{"compound": "ordered Cs1.5Rb0.5KBi", "space_group": "P3m1", "system": "neutral K-site vacancy (3-fold site), 32 atoms/cell", "method": "DFT (PBEsol)", "density of states within about 0.4 eV of the Fermi level [states/eV per atom]": 1.050}
{"compound": "Ti2MnTe6", "space_group": "P-3m1", "system": "neutral Te vacancy (site 1 of 3), 36-atom cell", "method": "r2SCAN meta-GGA", "density of states within about 0.4 eV of the Fermi level [states/eV per atom]": 0.389, "spin polarisation near the Fermi level [%]": 25.39, "net spin moment of the cell [μB]": 14.26, "largest spin moment on one atom [μB]": 3.955}
{"compound": "Cd6LaY", "space_group": "P4/mmm", "method": "vdW-DF2", "density of states within about 0.4 eV of the Fermi level [states/eV per atom]": 0.489, "shear modulus (Hill average) [GPa]": 15.09, "Young's modulus (Hill average) [GPa]": 40.73, "elastic constant C11 [GPa]": 70.52, "elastic constant C12 [GPa]": 26.81, "elastic constant C13 [GPa]": 39.87}
{"compound": "AlAs3Ga7N5", "space_group": "P3m1", "system": "substitutional In on the Ga site (next to 1 N), site fraction 1/14", "method": "r2SCAN meta-GGA", "density of states within about 0.4 eV of the Fermi level [states/eV per atom]": 0.080}
{"compound": "C14 Laves phase Cr2Ti", "method": "r2SCAN+rVV10", "density of states within about 0.4 eV of the Fermi level [states/eV per atom]": 0.664}
{"compound": "Ag2Zn7", "space_group": "P-31m", "method": "r2SCAN meta-GGA", "density of states within about 0.4 eV of the Fermi level [states/eV per atom]": 0.276}
{"compound": "Ir2Si2Sr", "space_group": "I4/mmm", "system": "neutral Ir-site vacancy, 25 atoms/cell", "method": "r2SCAN meta-GGA", "density of states within about 0.4 eV of the Fermi level [states/eV per atom]": 0.286}
{"compound": "BIn2NP2", "space_group": "P3m1", "system": "neutral N-on-P antisite (4-fold site), 24 atoms/cell", "method": "DFT (PBEsol)", "density of states within about 0.4 eV of the Fermi level [states/eV per atom]": 0.085}
{"compound": "NiSb3Zr5", "space_group": "P63/mcm", "system": "substitutional Ta on the Zr site (8-fold site), site fraction 1/20", "method": "OFR2", "density of states within about 0.4 eV of the Fermi level [states/eV per atom]": 0.646}
{"compound": "Sr2Au2Al", "space_group": "Fdd2", "system": "neutral Al-on-Au antisite, 30-atom cell", "method": "HSE06 hybrid DFT", "density of states within about 0.4 eV of the Fermi level [states/eV per atom]": 0.474}
{"compound": "Au3Cu", "space_group": "P63/mmc", "method": "BEEF-vdW", "density of states within about 0.4 eV of the Fermi level [states/eV per atom]": 0.284}
{"compound": "Tl2TcCl6", "space_group": "Fm-3m", "system": "neutral Tl-on-Tc antisite, 36-atom cell", "method": "r2SCAN meta-GGA", "density of states within about 0.4 eV of the Fermi level [states/eV per atom]": 0.652}
{"compound": "C2InNb4O", "space_group": "P-6m2", "system": "neutral In-site vacancy, 32 atoms/cell", "method": "WC", "density of states within about 0.4 eV of the Fermi level [states/eV per atom]": 0.419}
{"compound": "LaP2Pt2Sr", "space_group": "P-3m1", "system": "neutral Pt-site vacancy, 24 atoms/cell", "method": "r2SCAN meta-GGA", "density of states within about 0.4 eV of the Fermi level [states/eV per atom]": 0.270}
{"compound": "GeLaZr", "space_group": "I4/mmm", "method": "r2SCAN+SOC", "density of states within about 0.4 eV of the Fermi level [states/eV per atom]": 1.185}
{"compound": "ordered Ga2.5Al1.5N3As", "space_group": "P3m1", "method": "r2SCAN+SOC", "density of states within about 0.4 eV of the Fermi level [states/eV per atom]": 0.090}
{"compound": "As2NbRh", "space_group": "Pnma", "method": "r2SCAN+SOC", "density of states within about 0.4 eV of the Fermi level [states/eV per atom]": 0.454}
{"compound": "NbSe7TeW3", "space_group": "P3m1", "system": "substitutional Bi on the W site (site 1 of 3), site fraction 1/9", "method": "r2SCAN+D3(BJ)", "density of states within about 0.4 eV of the Fermi level [states/eV per atom]": 0.315}
{"compound": "Al4Co2TaTi", "space_group": "P4mm", "method": "OFR2", "density of states within about 0.4 eV of the Fermi level [states/eV per atom]": 0.673}
{"compound": "Cu4Sc3Y", "space_group": "P4/mmm", "system": "substitutional Ta on the Sc site (site 3 of 3), site fraction 1/12", "method": "DFT (PBEsol)", "remark": "doubtful: the average over energy may be far from the value at the Fermi level itself, and can even change the other way", "density of states within about 0.4 eV of the Fermi level [states/eV per atom]": 0.850}
{"compound": "Ga2RhSr6", "space_group": "P31m", "method": "r2SCAN+SOC", "density of states within about 0.4 eV of the Fermi level [states/eV per atom]": 0.684}
{"compound": "Al6Cu", "space_group": "C2/m", "method": "r2SCAN meta-GGA", "density of states within about 0.4 eV of the Fermi level [states/eV per atom]": 0.344}
{"compound": "O6ScSr2Zr", "space_group": "C2/m", "system": "substitutional F on the O site (3-fold site), site fraction 1/18", "method": "r2SCAN meta-GGA", "density of states within about 0.4 eV of the Fermi level [states/eV per atom]": 0.714}
{"compound": "Nb2Pd", "space_group": "Fmmm", "system": "substitutional W on the Nb site, site fraction 1/18", "method": "TM", "density of states within about 0.4 eV of the Fermi level [states/eV per atom]": 0.736}